First-principles data

* monoclinic ZrO2 [P2_1/c, no. 14], substitutional arsenic impurity at the oxygen site, on the O site with 4 Zr neighbours at a mean 2.21 Å, net spin 0 μB at charge +3 and 1 μB at charge +2, in a metastable form at charge +2: r²SCAN (remark: it has rearranged away from the named sites; one charge is never the lowest (negative U); such energies were too low in their lab check) Franck-Condon photoionization energy for electron release from charge +2 1.33 eV
* amorphous phase of In-Ga-Zn-O with 1:3:6 cation stoichiometry, O atom (bonded to 1 Ga and 2 Zn at 1.85 to 1.92 Å) (the lower in coupling of 2 such), defect-free, quenched sample 6: LAK on r2SCAN geometries (remark: such values missed their lab check; a learned potential made the glass) ¹⁷O quadrupole coupling constant (C_Q) 5.08 MHz
* dicobalt hexacarbonyl tert-butylacetylene adsorbed on GaN(0001), with NH2 on three in four of the top Ga atoms and NH3 on the rest, coverage 0.95 per nm², intact: r2SCAN+rVV10 (remark: the slab has an unscreened polarization field) Bader charge on the adsorbate (net, positive for electron loss) -0.06 e, shift in the local vacuum level above the surface upon adsorption 0.34 eV
* first transition state in the aqueous oxidation of the Ge-Ge bond of Ge(GeH3)(OH)2-GeH3 (a cluster model of germanium) by peracetic acid, 3 further explicit waters, etchant at 1 mol/L, multistep oxidation; at this point: Ge-O forms and H transfer: ωB97M-V/SMD//B3LYP-D4 Wiberg bond order (WBO) of the germanium–germanium bond to the leaving group 0.94, intrinsic atomic orbital (IAO) charge on the Ge center 0.87 e, charge of the departing Ge atom in the intrinsic atomic orbital basis 0.32 e, Wiberg index of the developing Ge···O bond 0.12
* zinc-blende CdTe [F-43m], Ba on Cd's site: r2SCAN+rVV10 with HSE06 band edges + a polaron self-interaction correction (remark: spin-orbit coupling matters here, and is left out; may be too deep) (1+/0) donor level above the valence band 0.12 eV, (1+/0) donor level below the conduction band 1.45 eV
* monoclinic HfO2 [P21/c], S on O's site next to Ta on Hf's site, charge 0, spin 1/2, on the O site with 3 Hf at a mean 2.08 Å, about C1 symmetry, nucleus: Hf with 7 O at 2.04 to 2.24 Å, 3.35 Å from the atom with the most spin: PBEsol on HSE06 geometries (remark: hardly checked against measurements for such a metal; the isotropic part lacks core polarization) ¹⁷⁷Hf Fermi contact hyperfine interaction 20.6 MHz, ¹⁷⁷Hf dipolar HFC A_dip (A∥ = A_iso + 2A_dip) -0.40 MHz
* MoSi2, step edge parallel to [1-11] between (110) terraces, C11b structure, unreconstructed, one layer high: PBEsol (remark: not checked against measurements; not resolved from the numerical error) inverse-square step repulsion constant A (A/w² contribution to the step energy per length at separation w) 64 meV Å
* amorphous phase of In-Ga-Zn-O with 4:1:1 cation stoichiometry, In atom (bonded to 5 O and 1 H; to 6 O without the defect; 1.84 Å from the defect) at an O vacancy with one H 4.2 Å away (charge -1; as H on metal; the missing O was bonded to 1 In and 2 Ga; the metals nearest to the vacant site are Zn at 1.7 Å, In at 1.8 Å, In at 2.3 Å, In at 2.4 Å and Ga at 3.5 Å): r²SCAN (remark: such values missed their lab check, which had only other elements; a learned potential made the glass; metals trap two of the electrons, and in HSE06 such forms are almost never as stable as charge +1) ¹¹⁵In quadrupolar coupling constant C_Q -57 MHz, asymmetry ηQ of the quadrupole coupling tensor 0.74
* Al [Fm-3m, no. 225], bromine interstitial, most stable site, Br next to 4 Al, Br taken from Br2 gas: RPBE on rescaled r2SCAN geometries (remark: not checked against measurements; the small cell strains the interstitial, raising its energy) E_sol (no ZPE) 4.49 eV, zero-point-corrected dissolution energy (zero-point term from r²SCAN) 4.52 eV
* hydroxylated α-cristobalite SiO2(101) (single silanols, 4.9 OH/nm²), reaction La-O-H* + TiCl4 → La-O-TiCl3* + HCl (next cycle's ligand exchange; following O-H* + LaCp3 → O-La(C5H5)2* + CpH and then O-La(C5H5)2* + H2O → O-La(C5H5)(OH)* + CpH and then O-La(C5H5)(OH)* + H2O → O-La(OH)2* + CpH; the grafted La is bonded to two O and two OH of the surface), 1.63 nm² cell: transition-state theory on HSE06-D3(BJ)//r2SCAN+rVV10 (remark: r2SCAN+rVV10 missed its lab check on barriers; a lower path may exist; the products lie above the transition state; the starting surface has a lower form) log_10 k(100 °C) for barrier crossing by the adsorbed reactant (k in s⁻¹) 4.3, log_10 k(200 °C) for barrier crossing by the adsorbed reactant (k in s⁻¹) 6.2, log_10 k(300 °C) for barrier crossing by the adsorbed reactant (k in s⁻¹) 7.4, log_10 k(400 °C) for barrier crossing by the adsorbed reactant (k in s⁻¹) 8.3
* amorphous indium-zinc oxide (1:1 In:Zn), O atom (neighbours Zn at 1.97 Å (which has 4 O), In at 2.09 Å (4 O), In at 2.16 Å (6 O), Zn at 2.23 Å (4 O); 2.84 Å from the defect) at an O vacancy (charge 0; the missing O was bonded to 3 In; nearest metals In at 2.0 Å, In at 2.3 Å, In at 2.6 Å, Zn at 3.2 Å and Zn at 3.3 Å), 1 eV broadening, energy scale calibrated to ZnO's measured peak: LAK with a full core hole on r2SCAN geometries (remark: not checked against measurements; a learned potential made the glass; it may ionize in a larger cell) O K-edge XAS peak cross-section (1st of 4 peaks) 0.98 Mb, cross section at the 2nd of 4 maxima in the O K-edge NEXAFS 0.55 Mb, maximum cross-section of the 3rd of 4 peaks in the O K-edge absorption spectrum 0.47 Mb, maximum cross-section of the 4th of 4 peaks in the O K-edge absorption spectrum 0.39 Mb
* amorphous indium-gallium oxide (2:1 In:Ga), O atom (bonded to 3 In at 2.03 to 2.11 Å) (the higher in coupling of 2 such), defect-free, quenched sample 7: r2SCAN with semicore states (remark: such values missed their lab check; a learned potential made the glass) ¹⁷O quadrupole coupling constant (C_Q) 5.55 MHz
* gas-phase dissociation Co(C2Me2)(CO)2(NO)⁻ → Co(C2Me2)(CO)(NO)⁻ + CO, C2Me2: 2-butyne: ωB97M-V//ωB97X-D3(BJ) (remark: not checked against measurements; the double hybrid and the other functionals disagree; spin-contaminated) dissociation energy D_0 0.83 eV
* Si(111):H (1 H per top Si), etch step (*Si)GeH(OH)2 + H(g) → *Si• + GeH2(OH)2(g) (H• breaking the last Ge-Si back bond, from the Ge side), 1.15 nm² cell: HSE06-D3(BJ)//r2SCAN+rVV10 with a ωB97M-V cluster correction (remark: r2SCAN+rVV10 missed its lab check on barriers; for an etchant aimed at that atom, though a free one may go elsewhere; no saddle was found; semilocal DFT tends to lower or remove radicals' barriers) overall reaction barrier, taken as the greatest climb from any state to a later one on the energy profile including desorption 0.26 eV
* pre-reactive complex in the gas-phase insertion reaction of RhH(CO)4 with GeH2 to give Rh(GeH3)(CO)4, singlet: ωB97X-D3(BJ) length of the Rh–H bond that is cleaved in the reaction 1.57 Å, Mayer bond order for the rhodium–hydrogen bond that undergoes cleavage in the reaction 0.81, Rh-Ge bond distance (bond that forms during the reaction) 2.80 Å, Mayer bond order of the Rh–Ge bond formed in the reaction 0.36, Ge-H bond distance (bond that forms during the reaction) 3.13 Å, Mayer bond order of the Ge–H bond formed in the reaction 0.00
* gaseous Sn(SH)3, name: tris(sulfanyl)tin: binary-encounter-Bethe (BEB) theory on G0W0 levels//ωB97X-D3(BJ) (remark: this method missed its lab check) σ_max (total electron-impact ionization) 17.4 Å²